Simulation summary

Crystal	Symmetry	Theory	Formation energy from the elements [eV per atom]
Sn<sub>2</sub>Al<sub>3</sub>RhSc<sub>3</sub>	P-62m	DFT (r2SCAN)	-0.76
Cs<sub>2</sub>ThP<sub>2</sub>O<sub>8</sub>	I4<sub>1</sub>/amd	DFT (r2SCAN)	-2.93
GaZrIr<sub>2</sub>	I4/mmm	DFT (r2SCAN)	-0.83
ZnTiHf<sub>2</sub>	P4/mmm	DFT (r2SCAN)	-0.10
KHg2F8	C2/m	r²SCAN+rVV10	-1.51
SnHoRbI<sub>6</sub>	P312	r²SCAN+rVV10	-1.25
V3NiPt4	Pmmm	DFT (r2SCAN)	-0.53
PdRhCaP<sub>2</sub>	I-4m2	DFT (r2SCAN)	-0.96